Calculated properties

rev-vdW-DF2 run on reaction Mo(CH2CHCH2)(Cp)* → Mo(CH2CHCH2)* + (Cp)* on Mo(321) (remark: the barrier may be too low, as DFT didn't follow the whole path; the barrier may be far too high, as the path may not begin at the reactant's lowest pose) finished: Mo-C distance in the transition state (breaking bond) = 3.19 Å, magnitude of the transition state's imaginary frequency (rigid slab) = 17 cm-1, net Bader charge on the adsorbate in the transition state = -1.04 e, zero-point correction to the forward barrier = 0.04 eV